Compound & System & Method & Remark & Base-10 logarithm of the forward reaction rate constant in s⁻¹ at 200 °C & Base-10 logarithm of the forward reaction rate constant in s⁻¹ at 300 °C & Base-10 logarithm of the forward reaction rate constant in s⁻¹ at 400 °C \\
\hline
the reaction IrCp(CO)2* → IrCp(CO)* + CO* on Ir(111) precovered with 5.6 NH per nm² & 1.61 nm² cell & harmonic transition-state theory on RPBE//rev-vdW-DF2 & the layer rearranges into a lower form than its reference; the layer has a lower arrangement that the search missed; counts from the reactant's rearranged layer; the top may be too high, as its layer is in a higher form than the reactant's; the search may have missed a lower arrangement of the layer; may be too fast, as any rise to the separated fragments isn't counted & 6.2 & 7.3 & 8.1 \\
elementary step MoO2I2* + * → MoO2I* + I* on Mo(111) & - & harmonic transition-state theory on r2SCAN+rVV10//rev-vdW-DF2 & the same calculation in rev-vdW-DF2 missed its lab check on barriers; a bond is so stretched that an adsorbate may be little more than its pieces; it probably has a faster way to split & 6.1 & 7.1 & 7.9 \\